Calculated properties

Within rev-vdW-DF2, the band of the Si-O stretch of OH bonded to Si (mixed with the motion of the slab's own bonds; the lower in wavenumber of 2 such; one mode per cell) at the reacting site before the step O-HfCl3* + H2O → O-HfCl2(OH)* + HCl (earlier: HfCl4 binds at O-H and loses Cl as HCl) on (101) surface of α-cristobalite SiO2 with 4.9 Q³ silanols/nm² (cell area 1.6 nm²) (remark: such values missed their lab check in r2SCAN+rVV10) is found to have a harmonic vibrational frequency of 903 cm⁻¹.